Relaxed structures from a DFT study of these cases:
- bulk wurtzite Al0.67Sc0.33N; ordered alloy with zigzag chains of the rarer cation, stress-free
- bulk bcc Mo; stress-free
- a shorted capacitor of wurtzite Al0.67Sc0.33N (0001) between Mo(110) electrodes; 8 cation planes thick, ordered alloy with zigzag chains of the rarer cation, bcc Mo strained to fit the film, abrupt single-domain model

They can include metastable forms, forms that only their symmetry keeps from distorting, and reference structures, such as a clean host or a free molecule. Many lattices were held, and may come from another functional. Learned potentials proposed many of the starting structures, and made any amorphous part.

A periodic stack of film and electrode (48 Al, 3 H, 60 Mo, 72 N and 24 Sc atoms), relaxed in r2SCAN+rVV10 with its third lattice vector free:
207
Lattice="5.6364 0 0 -2.8182 14.7152 0 1.8935 -5.2706 31.4976" pbc="T T T"
Al -0.059 6.54 0.015
N 2.878 1.809 1.808
N 0.02 3.106 1.833
N 3.008 11.648 1.804
N 0.163 12.861 1.79
N 0.064 6.637 1.883
N 2.875 7.971 1.859
N -0.127 9.774 2.04
N 5.463 0.021 2.053
N 2.603 4.874 2.076
Sc 1.943 -0.044 2.268
Sc 1.981 9.817 2.292
Sc 4.688 4.894 2.391
Al -0.967 8.103 2.445
Al 1.908 13.029 2.446
Al 4.634 1.676 2.478
Al 1.802 3.202 2.47
Al 1.828 6.559 2.496
Al -0.89 11.464 2.458
N 4.568 1.775 4.338
N 1.737 3.082 4.336
N -1.04 8.008 4.327
N -1.006 11.572 4.323
N 1.807 12.911 4.315
N 1.769 6.667 4.366
N 2.028 -0.032 4.457
N 4.804 4.887 4.542
N 2.043 9.802 4.473
Sc 5.578 -0.008 4.811
Sc -0.045 9.782 4.818
Al 2.795 1.647 4.934
Sc 2.71 4.872 4.866
Al 2.822 8.12 4.931
Al 2.847 11.47 4.926
Al 0.025 13.021 4.924
Al -0.029 3.206 4.959
Al -0.015 6.569 4.95
N 2.879 1.755 6.813
N 0.062 3.104 6.83
N 0.065 6.67 6.827
N 2.89 8.02 6.814
N 2.908 11.577 6.806
N 0.089 12.918 6.803
N 5.484 -0.014 6.974
N 2.644 4.883 7.015
N -0.145 9.793 6.987
Sc 1.928 -0.028 7.34
Sc 4.737 4.889 7.339
Sc 1.936 9.802 7.341
Al 4.663 1.652 7.419
Al 1.842 3.198 7.433
Al 1.847 6.575 7.421
Al -0.966 8.123 7.42
Al -0.949 11.472 7.412
Al 1.866 13.023 7.41
N 4.594 1.755 9.298
N 1.777 3.101 9.31
N 1.777 6.674 9.3
N -1.042 8.022 9.301
N -1.031 11.576 9.297
N 1.786 12.924 9.291
N 2.011 -0.019 9.482
N 4.822 4.886 9.494
N 2.01 9.801 9.494
Sc 5.566 -0.016 9.839
Sc 2.733 4.889 9.829
Sc -0.075 9.796 9.836
Al 2.819 1.656 9.911
Al -0.006 3.202 9.906
Al -0.004 6.571 9.899
Al 2.816 8.117 9.905
Al 2.824 11.482 9.904
Al 0.008 13.024 9.906
N 2.903 -1.784 11.784
N 2.902 1.754 11.789
N 0.077 3.101 11.784
N 0.07 6.669 11.773
N 2.888 8.017 11.781
N 2.897 11.584 11.782
N 5.497 -0.015 11.991
N 2.658 4.891 11.996
N -0.153 9.796 12.005
Sc 4.76 4.884 12.312
Sc 1.948 9.801 12.319
Al 4.678 -1.691 12.405
Sc 1.943 -0.013 12.353
Al 4.68 1.662 12.408
Al 1.855 3.194 12.393
Al 1.84 6.581 12.393
Al -0.971 8.099 12.39
Al -0.962 11.494 12.391
N 4.596 -1.79 14.279
N 4.609 1.761 14.282
N 1.783 3.086 14.265
N 1.745 6.69 14.269
N -1.063 7.985 14.262
N -1.044 11.601 14.26
N 2.026 -0.001 14.533
N 4.841 4.875 14.469
N 2.024 9.799 14.494
Sc 2.727 4.893 14.732
Sc -0.099 9.788 14.724
Sc 5.559 -0.015 14.834
Al 2.825 -1.704 14.912
Al 2.846 1.689 14.916
Al 0.017 3.199 14.898
Al -0.021 6.566 14.909
Al 2.812 8.098 14.884
Al 2.828 11.495 14.891
N 2.903 -1.823 16.787
N 2.957 1.816 16.808
N 0.105 3.088 16.774
N 2.599 4.897 16.822
N 0.031 6.673 16.802
N 2.881 7.986 16.777
N -0.176 9.777 16.829
N 2.908 11.585 16.767
N 5.491 -0.025 16.981
Sc 1.899 9.78 17.193
Sc 1.967 0.018 17.286
Sc 4.666 4.848 17.309
Al 4.68 -1.694 17.428
Al 1.878 3.252 17.409
Al 1.827 6.534 17.365
Al -0.982 8.162 17.415
Al -0.945 11.414 17.4
Al 4.736 1.655 17.461
H 1.383 -0.93 19.044
H 0.174 5.531 19.018
H 2.089 10.628 19.085
Mo 5.401 -0.066 19.861
Mo 1.789 4.861 19.911
Mo 0.709 2.449 19.998
Mo 3.55 2.406 19.998
Mo -0.113 7.289 20.039
Mo 2.695 7.359 20.007
Mo 0.716 9.783 20.049
Mo 1.702 -2.51 20.149
Mo 4.512 -2.469 20.137
Mo 2.65 -0.056 20.14
Mo 4.501 4.829 20.145
Mo 3.63 9.795 20.073
Mo 1.678 1.166 22.187
Mo 4.531 1.177 22.185
Mo 2.624 3.614 22.187
Mo 5.475 3.621 22.205
Mo 0.8 6.084 22.197
Mo 3.56 6.093 22.206
Mo 1.716 8.55 22.215
Mo 4.551 8.529 22.219
Mo 3.619 -1.266 22.268
Mo 6.384 -1.26 22.267
Mo -0.167 10.983 22.282
Mo 2.667 10.975 22.273
Mo 0.759 2.403 24.425
Mo 3.573 2.396 24.42
Mo 1.694 4.856 24.411
Mo 4.502 4.852 24.423
Mo -0.201 7.31 24.429
Mo 2.638 7.308 24.45
Mo 1.732 -2.499 24.499
Mo 4.538 -2.497 24.495
Mo 2.664 -0.039 24.48
Mo 5.5 -0.035 24.464
Mo 0.787 9.768 24.465
Mo 3.585 9.763 24.48
Mo 2.608 3.625 26.628
Mo 5.422 3.63 26.597
Mo 0.684 6.088 26.609
Mo 2.691 -3.734 26.737
Mo 5.491 -3.732 26.718
Mo 3.663 -1.252 26.736
Mo 6.483 -1.286 26.735
Mo 1.767 1.192 26.695
Mo 4.591 1.182 26.667
Mo 3.522 6.066 26.698
Mo 1.659 8.502 26.682
Mo 4.497 8.523 26.666
Mo 1.361 5.051 28.717
Mo 5.746 -0.082 28.843
Mo 3.699 2.344 28.791
Mo 3.507 9.85 28.79
Mo 1.936 -2.595 28.902
Mo 4.583 -2.466 28.946
Mo 2.671 0.023 28.939
Mo 0.772 2.572 28.932
Mo 2.6 7.294 28.856
Mo 0.753 9.58 28.91
Mo 4.19 4.668 29
Mo -0.413 7.283 28.983
N 6.298 -3.414 30.609
N 0.981 6.358 30.571
N 3.779 7.662 30.744
N 3.43 -2.26 30.771
N 3.578 1.383 30.793
N 0.854 2.718 30.989
N 0.971 -0.345 31.094
N 4.013 4.558 31.216
Sc 1.905 4.484 31.343
N 1.052 9.404 31.251
Sc 7.446 -5.199 31.37
Al 4.589 -3.627 31.449
Sc 4.509 -0.421 31.394
Al 1.959 7.783 31.434
Al 1.711 -2.019 31.491
Al 4.706 2.816 31.471
Al 4.815 6.219 31.458

A periodic stack of film and electrode (48 Al, 3 H, 60 Mo, 72 N and 24 Sc atoms), relaxed in r2SCAN+rVV10 with its third lattice vector free:
207
Lattice="5.6364 0 0 -2.8182 14.7152 0 0.3147 5.5309 31.5023" pbc="T T T"
Al 2.775 8.069 0.004
N 2.875 1.794 1.785
N 0.098 3.129 1.776
N 0.019 6.59 1.825
N 2.921 11.64 1.812
N 0.115 12.856 1.789
N 2.896 7.91 1.88
N 2.662 4.859 2.062
N -0.212 9.745 2.103
N 2.634 14.69 2.079
Sc 1.942 9.763 2.254
Sc -0.883 14.679 2.271
Al 4.661 1.674 2.395
Al 1.846 3.194 2.462
Sc 4.724 4.846 2.457
Al 1.816 6.519 2.465
Al -0.992 8.045 2.491
Al -0.966 11.465 2.459
Al 1.85 13 2.483
N 4.573 1.785 4.28
N 1.746 3.088 4.329
N 1.737 6.636 4.341
N -1.053 11.576 4.325
N 1.765 12.898 4.34
N -1.058 7.964 4.358
N 2.009 9.773 4.492
N -0.804 14.689 4.457
N 4.803 4.863 4.575
Sc -0.081 9.774 4.792
Sc 2.737 14.7 4.782
Al 2.805 1.646 4.916
Sc 2.704 4.866 4.885
Al 2.79 8.093 4.927
Al 2.806 11.448 4.931
Al -0.016 13.015 4.929
Al -0.02 3.18 4.964
Al -0.023 6.545 4.981
N 2.88 1.748 6.797
N 0.061 3.077 6.83
N 0.052 6.643 6.847
N 2.865 7.988 6.812
N 2.875 11.555 6.809
N 0.052 12.91 6.805
N 2.634 4.865 7.025
N -0.177 9.775 6.982
N 2.645 14.686 6.958
Sc 4.727 4.859 7.349
Sc 1.906 9.777 7.323
Sc -0.912 14.685 7.326
Al 4.653 1.632 7.42
Al 1.837 3.177 7.436
Al 1.832 6.552 7.438
Al -0.991 8.101 7.414
Al -0.981 11.456 7.406
Al 1.838 13.01 7.395
N 4.575 1.737 9.299
N 1.759 3.08 9.313
N 1.754 6.648 9.31
N -1.067 7.996 9.295
N -1.055 11.562 9.29
N 1.762 12.91 9.278
N 4.803 4.861 9.504
N 1.987 9.78 9.492
N -0.828 14.683 9.474
Sc 2.712 4.868 9.836
Sc -0.105 9.776 9.813
Sc 2.728 14.679 9.829
Al -0.023 3.178 9.915
Al -0.029 6.551 9.904
Al 2.792 8.094 9.902
Al 2.799 11.468 9.889
Al -0.013 13.008 9.893
Al -0.018 16.351 9.915
N 0.054 3.08 11.794
N 0.045 6.649 11.78
N 2.864 7.989 11.778
N 2.877 11.576 11.769
N 0.065 12.915 11.774
N 0.06 16.451 11.795
N 2.632 4.871 12.002
N -0.184 9.773 11.978
N 2.655 14.685 11.976
Sc 4.732 4.866 12.311
Sc 1.92 9.784 12.271
Sc -0.905 14.68 12.342
Al 1.832 3.177 12.403
Al 1.815 6.56 12.4
Al -0.999 8.084 12.386
Al -0.981 11.471 12.369
Al 1.84 13.013 12.394
Al 1.838 16.353 12.41
N -1.051 11.576 14.24
N 1.76 3.074 14.277
N 1.72 6.673 14.281
N 4.549 7.976 14.262
N 1.766 12.919 14.272
N 1.767 16.446 14.289
N 2.007 9.786 14.422
N 4.809 4.861 14.469
N -0.825 14.691 14.52
Sc -0.095 9.77 14.713
Sc 2.702 4.881 14.757
Al 2.812 11.463 14.848
Al 5.622 3.184 14.888
Al -0.054 6.552 14.903
Al 2.78 8.103 14.874
Al -0.013 12.993 14.889
Sc 2.724 14.68 14.86
Al -0.004 16.375 14.914
N 2.913 11.561 16.716
N 5.704 3.073 16.761
N -0.016 6.665 16.803
N 2.839 7.999 16.774
N -0.164 9.76 16.824
N 0.081 12.868 16.762
N 0.101 16.503 16.806
N 2.563 4.891 16.866
N 2.654 14.673 17.05
Sc 4.663 4.843 17.329
Sc 1.905 9.807 17.272
Sc -0.854 14.674 17.332
Al 1.839 3.227 17.385
Al 1.775 6.544 17.359
Al 4.619 8.166 17.386
Al -0.945 11.39 17.357
Al 1.865 12.971 17.398
Al 1.879 16.366 17.441
Mo 2.551 14.651 19.688
Mo 1.754 4.888 19.815
Mo -0.137 7.241 19.914
Mo 2.676 7.402 19.918
Mo 0.672 17.127 19.935
Mo -2.14 17.202 19.924
Mo 0.653 9.822 19.951
Mo 3.572 9.843 20.009
Mo 1.611 12.223 20.031
Mo -1.19 12.295 20.017
Mo 4.506 4.85 20.106
Mo -0.246 14.672 20.091
Mo 0.769 6.113 22.113
Mo 3.533 6.12 22.116
Mo 1.668 8.568 22.094
Mo 4.503 8.562 22.129
Mo 3.503 13.469 22.149
Mo -1.224 15.906 22.101
Mo 1.668 15.918 22.103
Mo -0.233 18.351 22.113
Mo 2.623 18.366 22.111
Mo -0.221 11.007 22.173
Mo 2.594 11 22.156
Mo 0.727 13.481 22.161
Mo 1.662 4.878 24.342
Mo 4.483 4.878 24.347
Mo -0.204 7.336 24.335
Mo 0.714 17.141 24.335
Mo 2.619 7.342 24.359
Mo 0.722 9.787 24.363
Mo 3.538 9.783 24.382
Mo -1.174 12.231 24.379
Mo 1.664 12.233 24.373
Mo -0.228 14.683 24.363
Mo 2.585 14.688 24.362
Mo -2.09 17.143 24.359
Mo 3.574 6.113 26.525
Mo 0.734 6.111 26.552
Mo 1.648 8.551 26.572
Mo 4.496 8.568 26.609
Mo -0.193 11.019 26.616
Mo 2.602 10.991 26.639
Mo 0.697 13.443 26.559
Mo 3.501 13.446 26.599
Mo -1.16 15.927 26.576
Mo 1.648 15.922 26.605
Mo -0.183 18.375 26.596
Mo 2.619 18.37 26.572
Mo 2.5 7.457 28.646
Mo -0.243 14.533 28.69
Mo 2.517 14.727 28.694
Mo 1.747 19.473 28.671
Mo 3.646 9.754 28.806
Mo 4.48 12.257 28.791
Mo -1.954 17.232 28.784
Mo -0.953 19.749 28.789
Mo 5.267 7.302 28.865
Mo 0.669 9.762 28.902
Mo 1.78 12.228 28.876
Mo 0.621 17.217 28.917
H 0.311 5.679 29.493
H -1.661 15.5 29.499
H 1.038 15.515 29.603
N 2.157 8.669 30.543
N 1.968 18.255 30.567
N -0.553 10.338 30.82
N -0.796 13.467 30.754
N -0.781 17.133 30.764
N 1.995 12.187 30.949
N 4.957 7.22 30.97
N 2.254 5.486 31.209
Al 3.133 7.158 31.404
Al 0.306 8.711 31.414
Sc 3.009 10.452 31.41
Al 0.222 12.041 31.436
Sc 0.198 15.276 31.442
Al 0.253 18.538 31.427
Sc 3.002 20.098 31.418
N 2.28 15.256 31.465
Al 3.075 16.929 31.468
